{"compound": "gas-phase dissociative ionization e⁻ + InH(OtBu) → In(OtBu)⁺ + H + 2 e⁻", "method": "CCSD(T)//ωB97X-D3(BJ)", "remark": "not checked against measurements", "thermodynamic threshold energy at 0 K [eV]": 9.12}
{"compound": "H-covered 4H-SiC(000-1) with bilayer steps, apart from the reacting sites", "system": "reaction SiH3Cl(g) → SiH3* + Cl* (dissociative adsorption) at two neighbouring atoms of a step's edge (bare Si and bare Si), surface cell area 2.62 nm²", "method": "ωB97M-V//r2SCAN+rVV10", "remark": "not checked against measurements; a structure isn't fully relaxed; its electronic state is in doubt", "reaction energy from separated reactants to product [eV]": -3.61}
{"compound": "OH-terminated amorphous SiO2 (4.1 OH nm⁻²)", "system": "bis(acetylacetonato)dicarbonylruthenium adsorbed, 1.45 nm² surface unit cell", "method": "transition-state theory on ωB97M-V//r2SCAN+rVV10", "remark": "not checked against measurements; one patch of a glass that a learned potential made; the slab has a lower form", "Ea(molecular desorption, 250 °C) in the Arrhenius rate law [eV]": 1.30, "lg(k_des/s⁻¹), molecular desorption, T = 150 °C": 5.0, "lg(k_des/s⁻¹), molecular desorption, T = 250 °C": 8.0, "lg(k_des/s⁻¹), molecular desorption, T = 350 °C": 10.0, "lg(k_des/s⁻¹), molecular desorption, T = 450 °C": 11.4}
{"compound": "Ce-doped monoclinic (P21/c) HfO2 with 12.5% of the cation sites substituted, the dopants filling adjacent cation planes in turn, normal to the polar phase's c axis", "system": "σ = 0, Hf28Ce4O64 supercell", "method": "r2SCAN", "average low-frequency dielectric constant at constant strain": 19.6, "lowest eigenvalue of the clamped static dielectric tensor": 16.6, "middle eigenvalue of the static dielectric tensor at fixed strain": 20.2, "largest eigenvalue of the static dielectric tensor at fixed strain": 22.1}
{"compound": "Si-terminated PtSi(011) slab (axes b < a < c) carrying adsorbed HCHO", "method": "detailed balance with unit sticking on RPBE//rev-vdW-DF2", "remark": "the same calculation in rev-vdW-DF2 missed its lab check on binding energies", "base-10 logarithm of the desorption rate constant in s⁻¹ at 200 °C": 2.2, "base-10 logarithm of the desorption rate constant in s⁻¹ at 300 °C": 4.8, "base-10 logarithm of the desorption rate constant in s⁻¹ at 400 °C": 6.6}
{"compound": "RuCp2 adsorbed on Ru(0001) precovered with 7.5 NH per nm²", "system": "1.59 nm² surface supercell", "method": "r2SCAN+rVV10//rev-vdW-DF2", "remark": "the same calculation in rev-vdW-DF2 missed its lab check on clean surfaces; it binds differently on the clean surface", "E_ads − E_ads(clean surface), positive if weaker [eV]": 0.43}
{"compound": "gas-phase dissociative electron attachment e⁻ + Hdmae → CH2NMe2⁻ + CH2OH", "system": "parent molecule: 2-dimethylaminoethanol", "method": "CCSD(T)//ωB97X-D3(BJ)", "remark": "not checked against measurements", "thermodynamic threshold energy at 0 K [eV]": 3.63}
{"compound": "SiH2CH3* → SiHCH3* + H* step on the Si-terminated IrSi(011) slab (axes b < a < c)", "method": "harmonic transition-state theory on optB88-vdW//rev-vdW-DF2", "remark": "the same calculation in rev-vdW-DF2 missed its lab check on barriers; no saddle was found on the path", "decadic logarithm of the forward rate coefficient in s⁻¹ at 200 °C": 10.7, "decadic logarithm of the forward rate coefficient in s⁻¹ at 300 °C": 11.2, "decadic logarithm of the forward rate coefficient in s⁻¹ at 400 °C": 11.6, "log10 of the reverse reaction rate per site in s⁻¹ at unit coverages and 300 °C": 9.0}
{"compound": "a shorted capacitor of polar (Pca21) Hf0.5Zr0.5O2 (001) between Mo(110) electrodes", "system": "8 cation planes thick, ordered alloy, bcc Mo strained to fit the film, abrupt single-domain model, polarization counted from cubic fluorite, with 1/2 N added for each outermost cation at its top interface, polarized away from the top interface", "method": "LDA on r2SCAN+rVV10 geometries", "remark": "the same calculation in HSE06 missed its lab check", "electron Schottky barrier height with polarization pointing away from the interface [eV]": 1.22, "electron barrier height for polarization directed toward the interface [eV]": 1.22, "Φp (P pointing away from the interface) [eV]": 2.77, "p-type SBH (polarization into the interface) [eV]": 2.77}
{"compound": "NiO[MeC(NMe)2] on the Ni(111) surface", "system": "Me-amd: N,N'-dimethylacetamidinate", "method": "RPBE//rev-vdW-DF2", "remark": "the same calculation in rev-vdW-DF2 missed its lab check", "ΔEf (vs. Ni(s), CH4(g), NH3(g), H2O(g), H2(g)) [eV]": 6.72}
{"compound": "a-InZnO (In:Zn = 1:3)", "system": "O atom (bonded to 4 Zn; 2.94 Å from the defect) at an O vacancy (charge +2; the missing O was bonded to 1 In and 3 Zn; nearest metals Zn at 1.9 Å, In at 2.6 Å, Zn at 2.7 Å, Zn at 2.7 Å and Zn at 3.1 Å)", "method": "r2SCAN", "remark": "such values missed their lab check; a learned potential made the glass", "C_Q(¹⁷O) [MHz]": -2.16, "EFG asymmetry parameter η": 0.32}
{"compound": "gaseous ReO3Me", "system": "name: methyltrioxorhenium", "method": "ωB97M-V without VV10//ωB97X-D3(BJ)", "remark": "not checked against measurements", "rotationally averaged electronic polarisability in the static limit [Å³]": 8.71}